At the r2SCAN+rVV10 with HSE06 band edges level, the tetragonal LaCuOSe (100)/tetragonal Ba2CaWO6 (110) interface shows a valence offset (film less substrate) of 2.50 eV and a conduction offset (film less substrate) of 0.878 eV.

At the r2SCAN+rVV10 level, the orthorhombic Sb2Se3 (101)/monoclinic ZnAs2 (100) interface shows a work of separation of 0.428 J/m², a shortest distance across of 2.49 Å and an interface dipole of 0.255 eV.

At the r2SCAN level, Ta3Tl on an a-Al2O3 substrate (remark: a learned potential made the glass) shows a work function of the parted electrode of 4.15 eV and a unrelaxed work of separation of 1.10 J/m².

According to r2SCAN+rVV10 with HSE06 band edges, the cubic InP (110)/monoclinic ScTaO4 (110) interface has a valence offset (film less substrate) of 2.91 eV and a conduction offset (film less substrate) of -1.50 eV.

At the r2SCAN+rVV10 level, the single-layer InSe/1T-TaS2 interface shows a unrelaxed work of separation of 0.253 J/m², a spacing of 3.29 Å, a work function of the contact of 5.20 eV and a change of vacuum level on adding the sheet of -0.0825 eV.

At the r2SCAN+rVV10 level, Ag(111) on VN(001) (rock salt structure) shows a work of separation of 1.39 J/m², a work of adhesion (at most twice the metal's surface energy) of 1.39 J/m², a contact angle of 83.0 degrees and a spacing of 2.50 Å.

At the r2SCAN+rVV10 level, the delafossite PtCoO2 (01-12)/cubic SiGe (110) interface (remark: this method failed a lab check: work of separation) shows a work of separation of 2.05 J/m².

According to r2SCAN+rVV10 with HSE06 band edges, I-42d CdSiAs2(110) on P21/c La2Si2O7(001) has a valence offset (film less substrate) of 3.30 eV and a conduction offset (film less substrate) of -2.19 eV.

According to HSE06 with spin–orbit coupling, MgS0.1875Se0.8125/Hg0.5Zn0.5Se0.6875Te0.3125 on InP(001) has an electron barrier from the first layer into the second of -1.41 eV, a hole barrier from the first layer into the second of -1.63 eV, a computed first layer's gap of 3.61 eV and a computed second layer's gap of 0.570 eV.

According to r2SCAN+rVV10, the tetragonal InGaSb2 (100) [zincblende (110)]/benitoite-type BaTiSi3O9 (0001) interface has a shortest distance across of 1.83 Å and an interface dipole of -0.141 eV.

According to a dielectric-dependent hybrid with spin–orbit coupling, the β-(AlxGa1−x)2O3 (x = 0.375)/β-Ga2O3 heterojunction, pseudomorphic on β-Al0.75Ga1.25O3(001) (remark: this method failed a lab check: barrier for holes) has a hole barrier from the first layer into the second of -0.0394 eV.

At the PBEsol level, tetragonal BiCuOTe (bismuth copper oxytelluride) (P4/nmm) shows a shear modulus of 27 GPa and a Young's modulus of 74 GPa.

According to r2SCAN+rVV10, the hexagonal Ti2InN (10-10)/cubic BaS (100) interface has a shortest distance across of 2.66 Å and an interface dipole of 1.04 eV.

At the r2SCAN+rVV10 level, the hexagonal AuSn (0001)/rhombohedral YOF (0001) interface shows a shortest distance across of 3.04 Å and an interface dipole of 0.294 eV.

According to r2SCAN+rVV10, the hexagonal AuSn (0001)/cubic SrO (100) interface (remark: this method failed a lab check: work of separation) has a work of separation of 0.903 J/m².

At the r2SCAN+rVV10 with HSE06 band edges level, P-3m1 Ag2BaS2(0001) on P63/mmc WSe2(0001) shows a valence offset (film less substrate) of -0.0908 eV and a conduction offset (film less substrate) of 0.480 eV.

According to r2SCAN with hybrid band edges, the 4H-SiC/a-Si0.7Sn0.3O2 interface (remark: a learned potential made the glass; this method failed a lab check: barrier for electrons) has an electron barrier of 0.592 eV.

According to r2SCAN+rVV10, the D03 LaMg3 (111)/rhombohedral AlF3 (0001) interface (remark: this method failed a lab check: work of separation) has a work of separation of 1.48 J/m².

At the r2SCAN+rVV10 with HSE06 band edges level, a film of fcc Pb (110) on β-TeO3 (01-12) (remark: this method failed a lab check: a barrier's change between two metals on one substrate) shows an electron barrier of 0.0285 eV and a hole barrier of 3.12 eV.

According to r2SCAN+rVV10, Immm V3B4(110) on P63/mmc Cr2AlC(10-10) has a work of separation of 3.00 J/m², a shortest distance across of 2.05 Å and a contact potential of 0.328 eV.

According to r2SCAN+rVV10, the rhombohedral RbSmSe2 (10-14)/cubic Ge (100) interface has a work of separation of 0.793 J/m², a shortest distance across of 2.54 Å and an interface dipole of -1.15 eV.

According to r2SCAN+rVV10 with HSE06 band edges, the tetragonal SrMoO4 (001)/cubic BaO (100) interface has a valence offset (film less substrate) of -2.55 eV and a conduction offset (film less substrate) of -0.590 eV.

At the r2SCAN+rVV10 with HSE06 band edges level, the rock-salt MgO (100)/trigonal Te (10-10) interface shows a valence offset (film less substrate) of -1.79 eV and a conduction offset (film less substrate) of 4.49 eV.

At the r2SCAN+rVV10 level, the rhombohedral BiI3 (01-12)/cubic InP (111)B interface shows a work of separation of 0.484 J/m², a shortest distance across of 2.48 Å and an interface dipole of 0.550 eV.

At the r2SCAN+rVV10 level, Fm-3m Au(111) on P4/nmm Ba2OTe(001) (remark: this method failed a lab check: work of separation) shows a work of separation of 0.820 J/m².

According to r2SCAN with HSE06 band edges, Pt3Lu on an a-Al2O3 substrate (remark: a learned potential made the glass; doubtful) has a hole barrier of 3.73 eV.

At the r2SCAN+rVV10 level, the tetragonal MoSi2 (110)/hexagonal Ru (0001) interface, fit 2 shows a work of separation of 5.33 J/m², a shortest distance across of 2.36 Å and a contact potential of -0.912 eV.

At the r2SCAN+rVV10 with HSE06 band edges level, the cubic CaS (100)/β-FeSi2 (110) interface shows a valence offset (film less substrate) of -2.01 eV and a conduction offset (film less substrate) of -0.242 eV.

At the r2SCAN+rVV10 with HSE06 band edges level, a film of tetragonal TiAlN2 (001) [rock salt (100)] on orthorhombic Ag3PS4 (100) (remark: this method failed a lab check: a barrier's change between two metals on one substrate) shows an electron barrier of 0.523 eV and a hole barrier of 1.77 eV.

At the r2SCAN+rVV10 level, the hexagonal TaB2 (10-11)/fcc Ni (110) interface shows a work of separation of 3.64 J/m², a shortest distance across of 1.90 Å and a contact potential of 0.149 eV.

According to r2SCAN, Mn2Fe3Ga3 (Pmmm) has a shear modulus of 57 GPa and a Young's modulus of 146 GPa.

At the r2SCAN+rVV10 with HSE06 band edges level, Sb(0001) on YAlO3(001) (orthorhombic perovskite structure) shows an electron barrier of 3.93 eV.